DFT results

crystal; space group; case; theory; remark; result
a Ga vacancy near the interface of Al2SiO5 on GaN(0001); -; 3.5 Å into the GaN from interface 1, the Ga face, (0001), of GaN against Al2SiO5; HSE06; "one site in one model; shallow levels aren't counted; the defect moves or rebonds away from this site; includes a wider rearrangement of the stack"; "stable charge with the Fermi level at the VBM of GaN 4 e; stable charge with the Fermi level at the CBM of GaN -3 e"
ZrSi2 (zirconium disilicide); Cmcm; Ar_i migration, at the energy minimum Ar displaces one Si atom and sits on its lattice site; r2SCAN+rVV10 on rescaled r2SCAN geometries; "not checked against measurements; the small cell strains the saddle, raising its energy; reaching this path from the most stable site may cost more"; "migration barrier for diffusion in three dimensions (without zero-point energy) 3.78 eV; migration barrier for diffusion in three dimensions (with zero-point energy from r2SCAN) 3.78 eV"
second TS of Si-N bond scission by the H2PO4⁻ ion in aqueous solution (Si(NH2)2F-N(SiH3)2 cluster model of silicon nitride); -; "3 further explicit waters, etchant at 1 mol/L, associative path; at this point: H transfer"; B3LYP-D4/C-PCM; -; "Si-N distance (bond to the leaving group) 1.736 Å; magnitude of the imaginary frequency 1014 cm-1"
ZrN (zirconium nitride); Fm-3m; cleavage on the (210) plane, both surfaces Zr–N terminated, initial interplanar distance 1.03 Å at the cleavage plane; r2SCAN; r2SCAN probably overstates the clean faces' magnetism; "rigid separation energy (at a rigid opening of 0.15 Å) 0.169 J/m²; rigid separation energy (at a rigid opening of 0.3 Å) 0.569 J/m²; rigid separation energy (at a rigid opening of 0.45 Å) 1.079 J/m²; rigid separation energy (at a rigid opening of 0.53 Å) 1.368 J/m²; rigid separation energy (at a rigid opening of 0.6 Å) 1.621 J/m²; rigid separation energy (at a rigid opening of 0.8 Å) 2.312 J/m²"
α-cristobalite SiO2(101) with 4.9 single silanols per nm²; -; "band of the antisymmetric C-H stretch of CH3 bonded to N (the highest in wavenumber of 3 such; 3 modes per cell) at the reacting site after the step Hf-O-H* + SiH(NMe2)3 → Hf-O-SiH(NMe2)2* + HNMe2 (earlier: HfCl4 binds at O-H and loses Cl as HCl, then H2O replaces the grafted group's Cl with OH, releasing HCl (three times)), 1.6 nm² cell"; PBEsol; "not checked against measurements; the product may have lower forms; rough, from few k-points"; infrared intensity (per cell, summed over both in-plane directions) 13 km/mol
bond cleavage in CH3CH2I* yielding C2H5* and I* on the (111) facet of Rh after preadsorption of 1.9 C5H4Et per nm²; -; periodic surface cell of 1.57 square nanometres; optB88-vdW//rev-vdW-DF2; the same calculation in rev-vdW-DF2 missed its lab check on clean surfaces' barriers; "activation barrier from the adsorbed reactant 0.36 eV; reverse activation barrier from the separately adsorbed products 1.59 eV"
vacant O site near the boundary between SiO2 and GaN(1-100); -; 1.5 Å from interface 1 in a-SiO2, coordinated by 2 Si; r2SCAN; "one site in one model; shallow levels aren't counted; the defect moves or rebonds away from this site"; "stable charge with the Fermi level at the VBM of GaN 2 e; stable charge with the Fermi level at the CBM of GaN 0.00 e"
amorphous Ga-Zn mixed oxide with a molar Ga-to-Zn ratio of 1:1; -; "O atom (bonded to 3 Ga; 2.96 Å from the defect) at an O vacancy (charge 0; the missing O was bonded to 1 Ga and 2 Zn; nearest metals Ga at 1.5 Å, Zn at 1.6 Å, Zn at 1.7 Å, Zn at 3.5 Å and Zn at 3.6 Å)"; r2SCAN; "such values missed their lab check; a learned potential made the glass"; "quadrupole coupling C_Q of ¹⁷O 5.65 MHz; field-gradient asymmetry η 0.50"
added In atom in a-LaAlO3; -; q = +3, ensemble mean over amorphous models, lowest-energy site in each; r2SCAN; a learned potential made the glass; "Bader charge of In 1.90 e; net spin moment 0.0 μB"
amorphous oxide with a metal composition of In:Ga:Zn = 5:1:3; -; "In atom (bonded to 5 O; 3.68 Å from the defect) at an O vacancy (charge 0; the missing O was bonded to 1 In, 1 Ga and 1 Zn; nearest metals Ga at 1.4 Å, Zn at 1.6 Å, In at 2.1 Å, Zn at 3.3 Å and Zn at 3.4 Å)"; HSE06 on r2SCAN geometries; "such values missed their lab check, which had only other elements; a learned potential made the glass; the sign means little, as η is near 1"; quadrupole coupling C_Q of ¹¹⁵In -349 MHz
the aqueous cleavage of the In-O bond of In(OH)F(H2O)-OIn(OH)2(H2O) (a cluster model of In2O3) by H3PO4; -; 3 further explicit waters, etchant at 1 mol/L, a path on which the metal first binds the new group; LC-ωPBE-D3(BJ)/SMD//B3LYP-D4; "this method missed its lab check; includes the metal's uptake of water; the metal may hold too few waters; forms with a further bridge, which can be much lower, were left out"; "Gibbs energy of the reactant complex relative to the separated reactants (25 °C) -100.3 kJ/mol; Gibbs energy of the first transition state relative to the separated reactants (In-O forms, 25 °C) -82.2 kJ/mol; Gibbs energy of the product complex relative to the separated reactants (25 °C) -90.6 kJ/mol"
Br-covered InP(110) at a coverage of 2.7 Br atoms/nm², starting from the clean surface; -; removal of one surface atom as InBr3(g), in-plane supercell area: 1.47 nm2; HSE06//r2SCAN+rVV10; "not checked against measurements; a rebuilt layer, which a real surface needn't reach; an upper bound"; removal energy (at the easiest site found, with any ligands taken from the surface) 4.35 eV
4H-SiC; P63mc; interstitial Ru, 4H polytype, charge -1, spin 1/2, about C1 symmetry, nucleus: Si with 3 C at 1.85 to 1.96 Å and 1 Ru at 2.16 Å, 2.16 Å from the atom with the most spin; PBEsol on HSE06 geometries; -; net spin on the atom (in its Voronoi cell) 0.038 electrons
amorphous In-Ga-Zn oxide (In:Ga:Zn = 1:4:1); -; O atom (bonded to 3 Ga at 1.82 to 1.97 Å), defect-free, quenched sample 8; LAK on r2SCAN geometries; "such values missed their lab check; a learned potential made the glass"; quadrupole coupling C_Q of ¹⁷O 3.80 MHz
rutile tin dioxide; -; nitrogen in an interstitial position (N_i), most stable configuration on the diffusion path; r2SCAN; "a rival form or path lies close; the supercell may bias an open shell's anisotropy; not checked against measurements"; "lowest principal value of the elastic dipole (positive if it expands the crystal) (charge +1, Fermi level at the valence band top) -2.2 eV; middle principal value of the elastic dipole (positive if it expands the crystal) (charge +1, Fermi level at the valence band top) 14.9 eV; highest principal value of the elastic dipole (positive if it expands the crystal) (charge +1, Fermi level at the valence band top) 23.9 eV"
hydroxylated monoclinic HfO2(-111) surface (2.3 terminal OH/nm², 2.3 bridging OH/nm²); -; "N atom (in C8H20HfN2; bonded to 2 C and Hf, and to Hf of the surface) of the adsorbed product of the step O-H* + O-Hf(NEt2)3* → (O)2Hf(NEt2)2* + HNEt2 (earlier: Hf(NEt2)4 binds at O-H and loses NEt2 as HNEt2), adsorption density 0.76 nm⁻²"; HSE06 ΔSCF on r2SCAN+rVV10 geometries; "not checked against measurements; the product may have lower forms"; core-level N 1s binding-energy shift (relative to N bonded to 2 C and Hf in gaseous Hf(NEt2)4) 0.18 eV
the reaction MoO2Br2* → MoO2Br* + Br* on Mo(321) precovered with 10.8 H per nm²; -; 1.11 nm² cell; rev-vdW-DF2; "this method missed its lab check on clean surfaces' barriers; the layer rearranges into a higher form than its reference, and a lower one may exist; the clean surface's value is doubtful"; energy of the transition state less that on the clean surface, both relative to the gas 1.46 eV
PtAl2 (platinum dialuminide); Fm-3m; randomly placed Al vacancies, 9% of Al sites, equivalent to 5.8 per 100 total lattice sites; LDA on PBEsol geometries; "the lattice partly rebuilt itself on relaxing; a cell changed shape, which a film might not allow"; density of states at the Fermi level 0.37 states/(eV atom)
amorphous oxide with a metal composition of In:Ga:Zn = 3:2:1; -; "O atom (neighbours In at 2.06 Å (which has 4 O), In at 2.21 Å (5 O), In at 2.21 Å (6 O), In at 2.37 Å (6 O); 2.76 Å from the defect) at an O vacancy (charge +2; the missing O was bonded to 4 In; nearest metals In at 2.2 Å, In at 2.4 Å, In at 2.5 Å, In at 2.5 Å and In at 3.0 Å), 1 eV broadening applied, energy calibrant: measured ZnO peak"; LAK with a full core hole on r2SCAN geometries; "such values missed their lab check; a learned potential made the glass"; "onset of the O K-edge absorption (where the cross-section reaches 0.25 Mb) 530.45 eV; centroid of the O K-edge absorption (over 528 to 548 eV) 538.05 eV; peak energy of the O K-edge absorption (1st of 3 peaks) 533.6 eV; peak energy of the O K-edge absorption (2nd of 3 peaks) 537.7 eV; peak energy of the O K-edge absorption (3rd of 3 peaks) 545.0 eV"
monoclinic ZrO2; P21/c; Ag on Zr's site, net spin 1 μB at charge -2 and 0 μB at charge -3; HSE06; "the host also self-traps holes; such energies were too low in their lab check"; "vertical emission energy if radiative (hole capture at charge -3) 1.66 eV; vertical photoionization energy (hole release from charge -2) 4.03 eV"
AlN(0001) with 3/4 ML of F (1 ML = one per top-layer Al atom); -; "surface F atom (bonded to Al, and to Al of the adsorbate; 0.1 Å below the adsorbate-free surface's top heavy atom) beside intact adsorbed AlMe2Cl, adsorption density 1.00 nm⁻²"; r2SCAN+rVV10; "the slab has an unscreened polarization field; at best metastable, as a reacted form is lower; a bond of the surface opens"; "bond length F-Al 1.77 Å; bond length F-Al (to the adsorbate) 1.77 Å"
amorphous Ga-Zn mixed oxide with a molar Ga-to-Zn ratio of 2:1; -; O atom (neighbours Ga at 1.86 Å (which has 4 O), Ga at 1.90 Å (4 O), Zn at 2.08 Å (4 O), Zn at 2.11 Å (4 O)), no defects, quench #2, broadening = 1 eV, energy calibrated to expt. ZnO peak; r2SCAN with half a core hole; "such values missed their lab check; a learned potential made the glass"; "onset of the O K-edge absorption (where the cross-section reaches 0.25 Mb) 532.95 eV; centroid of the O K-edge absorption (over 528 to 548 eV) 539.29 eV; peak energy of the O K-edge absorption (1st of 3 peaks) 534.7 eV; peak energy of the O K-edge absorption (2nd of 3 peaks) 536.9 eV; peak energy of the O K-edge absorption (3rd of 3 peaks) 539.2 eV"
entrance-channel complex of the gas-phase IrF6 + CH3SH → Ir(CH3S)F5 + HF protolysis; -; quartet state; PBE0-D3(BJ)//ωB97X-D3(BJ); "not checked against measurements; strong spin-orbit coupling is left out"; enthalpy at 298 K relative to the separated reactants -62.5 kJ/mol
bare TiN(100); -; "C atom (in C6H5CoO; bonded to H, 2 C and Co; one of 5 alike) of the adsorbed product of the step CoCp(CO)2 → Co(C5H5)(CO)* + CO*, coverage 0.86 per nm²"; r2SCAN+rVV10; the product may have lower forms; "bond length C-H 1.08 Å; bond length C-C 1.42 Å; bond length C-Co 2.12 Å; height above the adsorbate-free surface's top heavy atom 3.5 Å"
reaction 1/2 [NiCl2]2(g) + 5/2 SiH4(g) → NiSi2(s) + 1/2 SiCl4(g) + 5 H2(g); -; -; r2SCAN+rVV10//rev-vdW-DF2; this method missed its lab check, putting depositions too far uphill; "electronic reaction energy -3.61 eV; reaction free energy with each gas at 1 bar (200 °C) -4.69 eV; reaction free energy with each gas at 1 bar (300 °C) -4.88 eV; reaction free energy with each gas at 1 bar (400 °C) -5.09 eV"
amorphous Ga2O3 (a-Ga2O3); -; "O atom (bonded to 4 Ga; 2.78 Å from the defect) at an O vacancy holding one H (charge -1; as H on metal; the missing O was bonded to 3 Ga; nearest metals Ga at 1.4 Å, Ga at 1.5 Å, Ga at 2.6 Å, Ga at 2.8 Å and Ga at 3.4 Å)"; LAK on r2SCAN geometries; "such values missed their lab check; a learned potential made the glass; the structure isn't a minimum in HSE06; metals trap two of the electrons"; quadrupole coupling C_Q of ¹⁷O -1.93 MHz
fluorinated α-Al2O3(0001), with 10.2 F per nm²; -; reaction Al* + F* + CF3COOH(g) → Al(CF3COO)* + HF(g) at a top Al atom (originally bonded to 3 F and 3 O), in a rebuilt form of the surface, 1.37 nm² cell; HSE06-D3(BJ)//r2SCAN+rVV10; "not checked against measurements; the surface has many rebuilt forms, and lower ones may exist"; reaction energy of the ligand's uptake -1.06 eV
Nb4N3; I4/mmm; Ga_i migration; RPBE on r2SCAN geometries; not checked against measurements; "migration barrier (within the (001) plane) 3.41 eV; upper bound on the migration barrier (in all three dimensions) 4.54 eV; solution energy at the highest saddle (against bulk Ga) 7.21 eV"
InGaZnO4 (IGZO); P2/m; lithium incorporated on the zinc sublattice next to lithium incorporated on the zinc sublattice (Li_Zn–Li_Zn), Ga and Zn ordered in rows, charge -1, spin 1/2, about Cs symmetry, nucleus: Li with 4 O at 1.95 to 2.01 Å, part of the defect, 2.01 Å from the atom with the most spin, mean of 2 alike; DD-PBE0 on HSE06 geometries; -; "isotropic ⁷Li hyperfine coupling a -3.15 MHz; axial ⁷Li hyperfine coupling b (A∥ = a + 2b) 2.72 MHz; quadrupole coupling eQVzz/h of ⁷Li -0.10 MHz; net spin on the atom (in its Voronoi cell) -0.005 electrons"
β-Si3N4(0001), surface coverage 6.0 NH2 nm⁻² and 6.0 NH nm⁻²; -; reaction N-H* + VOCl3 → N-VOCl2* + HCl (first ligand exchange), 1.50 nm² simulation cell; transition-state theory on rev-vdW-DF2//r2SCAN+rVV10; "r2SCAN+rVV10 missed its lab check on barriers; the products lie above the transition state"; "log10 of the rate of crossing the barrier in s⁻¹ (from the gas at 1 Torr, per free site, 300 °C) 3.9; log10 of the rate of crossing the barrier in s⁻¹ (from the gas at 1 Torr, per free site, 400 °C) 3.4; log10 of the rate constant of crossing the barrier in s⁻¹ (from the adsorbed state, 100 °C) 8.1; log10 of the rate constant of crossing the barrier in s⁻¹ (from the adsorbed state, 200 °C) 9.0; log10 of the rate constant of crossing the barrier in s⁻¹ (from the adsorbed state, 300 °C) 9.7; log10 of the rate constant of crossing the barrier in s⁻¹ (from the adsorbed state, 400 °C) 10.1"
slab model of the tetragonal ZrO2 (101) surface (P42/nmc, free-standing, 6 cation layers); -; indexed on a 3.6 × 3.6 × 5.2 Å cell, with 2 H2O taken up on each face, doped with 2 Y for Zr and 1 O vacancy per 45 Å² cell, dopants in the outermost cation layer; PBEsol on r2SCAN+rVV10 geometries; the same calculation in r2SCAN+rVV10 missed its lab check; segregation energy from the film's middle (negative if favorable) -0.555 eV per Y
cubic Y2O3; Ia-3; Ge on Y's site next to Si on Y's site, charge +1, spin 1/2, on the Y site with 6 O at a mean 2.28 Å and the Y site with 6 O at a mean 2.28 Å, about C1 symmetry, nucleus: Y with 6 O at 2.25 to 2.37 Å, 3.79 Å from the atom with the most spin; DD-PBE0 on HSE06 geometries; "this charge is never the stable one; the isotropic part lacks core polarization"; "isotropic ⁸⁹Y hyperfine coupling a -6.98 MHz; axial ⁸⁹Y hyperfine coupling b (A∥ = a + 2b) -0.79 MHz"